DFT results

Isopropoxodimethylaluminium adsorbed on a full inhibitor layer of acetylacetone (enol) (bound by Hacac → C5H7O2* + ½ H2; 2.7 per nm²) on bare Cu(111) slab (A = 1.48 nm² per cell) was studied in transition-state theory on rev-vdW-DF2//r2SCAN+rVV10 (remark: not checked against measurements; the inhibitors move aside, over an unknown barrier; with estimated vibrations), where its log10 of the rate constant of molecular desorption in s⁻¹ (150 °C) equals 5.5, its log10 of the rate constant of molecular desorption in s⁻¹ (250 °C) equals 8.1 and its log10 of the rate constant of molecular desorption in s⁻¹ (350 °C) equals 9.8.

Within transition-state theory on HSE06-D3(BJ)//r2SCAN+rVV10, Si(NCO)4 adsorbed on a full inhibitor layer of (dimethylamino)trimethylsilane (bound by SiMe3(NMe2) + H* → SiC3H9* + C2H7N; 2.8 per nm²) on OH-terminated amorphous SiO2 (4.1 OH nm⁻²) (A = 1.45 nm² per cell) (remark: not checked against measurements; one patch of a glass that a learned potential made; the slab has a lower form; with estimated vibrations) is found to have a Arrhenius activation energy of molecular desorption (250 °C) of 0.66 eV, a log10 of the rate constant of molecular desorption in s⁻¹ (150 °C) of 9.9, a log10 of the rate constant of molecular desorption in s⁻¹ (250 °C) of 11.5 and a log10 of the rate constant of molecular desorption in s⁻¹ (350 °C) of 12.5.

Within transition-state theory on r2SCAN+rVV10, the reaction MoO2(acac)2 → MoO(acac)2* + O* (MoO2(acac)2 = bis(acetylacetonato)dioxomolybdenum) on bare Ru(0001) slab (1.57 nm² surface unit cell, gas-phase pressure of 10 Pa) (remark: this method missed its lab check on sticking probabilities; a bond of the adsorbed molecule is much longer than in the gas; an unconfirmed saddle; with estimated vibrations) is found to have a log10 of the prefactor of the reaction from the adsorbed state in s⁻¹ (250 °C) of 13.7 and a log10 of the rate constant of the reaction from the adsorbed state in s⁻¹ (250 °C) of 12.1.

The reaction O-H* + HfCl4 → O-HfCl3* + HCl at a full inhibitor layer of (dimethylamino)trimethylsilane (bound by SiMe3(NMe2) + H* → SiC3H9* + C2H7N; 2.8 per nm²), less one molecule per cell, on wurtzite ZnO(0001) surface hydroxylated with 5.6 OH/nm² at bridging sites (A = 1.44 nm² per cell) was studied in HSE06-D3(BJ)//r2SCAN+rVV10 (remark: not checked against measurements; the polar slab has an unscreened field), where its reaction energy (from the separated reactants to the separated products) equals -2.42 eV.

The reaction [C5H14NSi]* + Si(OH)(OtBu)3 → OH* + [C5H14NSi]Si(OtBu)3* (Si(OH)(OtBu)3 = tris(tert-butoxy)(hydroxy)silane) at a full inhibitor layer of (dimethylamino)trimethylsilane (bound by SiMe3(NMe2) → SiC5H14N* + ½ H2; 2.0 per nm²) on bare W(110) slab (1.48 nm² surface unit cell, gas-phase pressure of 10 Pa) was studied in transition-state theory on optB88-vdW//r2SCAN+rVV10 (remark: not checked against measurements; from a constrained structure, not a true saddle; the final products' energy is unknown; with estimated vibrations), where its log10 of the net rate per site in s⁻¹, ignoring competing reactions (150 °C) equals -44.6, its log10 of the net rate per site in s⁻¹, ignoring competing reactions (250 °C) equals -36.9 and its log10 of the net rate per site in s⁻¹, ignoring competing reactions (350 °C) equals -31.7.

Within transition-state theory on optB88-vdW//r2SCAN+rVV10, the reaction CCTBA → Co2(CO)5(C6H10)* + CO* (CCTBA = dicobalt hexacarbonyl tert-butylacetylene) at a full inhibitor layer of butanethiol (bound by BuSH → C4H9S* + ½ H2; 5.6 per nm²) on clean TiN (100) facet (1.78 nm² surface unit cell, gas-phase pressure of 10 Pa) (remark: not checked against measurements; from a constrained structure, not a true saddle; its electronic state is in doubt; the reference layer relaxed to a lower form; with estimated vibrations) is found to have a log10 of the rate constant of the reaction from the adsorbed state in s⁻¹ (250 °C) of -51.0.

The reaction C6H9* + H2O → BuCCH + OH* at a full inhibitor layer of 1-hexyne (bound by BuCCH + OH* → C6H9* + H2O; 5.0 per nm²) on OH-terminated amorphous HfO2 (6.7 OH nm⁻²) (1.19 nm² surface unit cell, gas-phase pressure of 10 Pa) was studied in transition-state theory on ωB97M-V//r2SCAN+rVV10 (remark: r2SCAN+rVV10 missed its lab check on layers' densities and losses; one patch of a glass that a learned potential made; other bonds change too; the loss may only thin the layer; the reference surface relaxed to a lower form), where its log10 of the net rate per site in s⁻¹, ignoring competing reactions (150 °C) equals 0.6, its log10 of the net rate per site in s⁻¹, ignoring competing reactions (250 °C) equals 0.7, its log10 of the net rate per site in s⁻¹, ignoring competing reactions (350 °C) equals 0.8 and its log10 of the net rate per site in s⁻¹, ignoring competing reactions (450 °C) equals 0.8.

The reaction O-H* + TiCl4 → O-TiCl3* + HCl at a full inhibitor layer of (dimethylamino)trimethylsilane (bound by SiMe3(NMe2) + H* → SiC3H9* + C2H7N; 3.4 per nm²), less one molecule per cell, on OH-terminated amorphous TiO2 (4.1 OH nm⁻²) (1.46 nm² surface unit cell, gas-phase pressure of 10 Pa) was studied in transition-state theory on ωB97M-V//r2SCAN+rVV10 (remark: not checked against measurements; one patch of a glass that a learned potential made; with estimated vibrations), where its log10 of the net rate per site in s⁻¹, ignoring competing reactions (150 °C) equals 1.4, its log10 of the net rate per site in s⁻¹, ignoring competing reactions (250 °C) equals 1.3 and its log10 of the net rate per site in s⁻¹, ignoring competing reactions (350 °C) equals 1.0.

The initial uptake of MoO2Cl2 with no inhibitor on bare Mo(110) versus aminated monoclinic HfO2(001), with 3.8 bridging NH2 and 3.8 bridging OH per nm² (p_precursor = 10 Pa) was studied in transition-state theory on r2SCAN+rVV10 (no better than guessing on published processes) (remark: this method missed its lab check on sticking probabilities; first steps on ideal surfaces, not a film's selectivity; the slab has a lower form; this approach missed its lab check on selectivity; uptake on Mo(110) may be too high; uptake on nitrided HfO2 may be too high), where its log10 of the uptake rate on Mo(110) over that on nitrided HfO2 (250 °C) equals 0.0, its log10 of the uptake rate on Mo(110) over that on nitrided HfO2 (400 °C) equals 0.0 and its log10 of the uptake rate on Mo(110) over that on nitrided HfO2 (550 °C) equals 0.3.

The reaction MoCp2H2 → MoH(C5H5)2* + H* (MoCp2H2 = bis(cyclopentadienyl)dihydridomolybdenum) on amorphous MoO3 slab with a surface OH density of 4.1 per nm², modeling the native oxide on molybdenum (1.46 nm² surface unit cell, gas-phase pressure of 10 Pa) was studied in transition-state theory on HSE06-D3(BJ)//r2SCAN+rVV10 (remark: r2SCAN+rVV10 missed its lab check on sticking probabilities; one patch of a glass that a learned potential made; the path was followed in a higher electronic state; the product can fall back, so it assumes a further step that takes 1 s), where its log10 of the net rate per site in s⁻¹, ignoring competing reactions (150 °C) equals -16.5, its log10 of the net rate per site in s⁻¹, ignoring competing reactions (250 °C) equals -13.3, its log10 of the net rate per site in s⁻¹, ignoring competing reactions (350 °C) equals -11.2 and its log10 of the net rate per site in s⁻¹, ignoring competing reactions (450 °C) equals -9.7.

H2 adsorbed on amorphous Si3N4 with 4.3 NH2 and 4.3 NH per nm², carrying the product of N-H* + MoCp2H2 → N-MoH2(C5H5)* + CpH (1.16 nm² surface unit cell, gas-phase pressure of 10 Pa) was studied in transition-state theory on rev-vdW-DF2//r2SCAN+rVV10 (remark: not checked against measurements; includes a rearrangement of the surface; one patch of a glass that a learned potential made; the slab has a lower form), where its log10 of the equilibrium fractional coverage by the intact molecule, ignoring reactions (250 °C) equals -9.8.

The reaction Hf(MeCp)2Me2 → HfC12H13* + H* + CH3* + CH3* (in which further bonds part too; Hf(MeCp)2Me2 = dimethylbis(methylcyclopentadienyl)hafnium) on bare Mo(110) slab (1.12 nm² surface unit cell, gas-phase pressure of 10 Pa) was studied in transition-state theory on rev-vdW-DF2//r2SCAN+rVV10 (remark: this method missed its lab check on sticking probabilities; a higher saddle may lie on the way; crowded by its periodic images; other bonds change too), where its log10 of the reverse rate constant in s⁻¹ (250 °C) equals -1.8 and its log10 of the reaction probability per collision (250 °C) equals 0.0.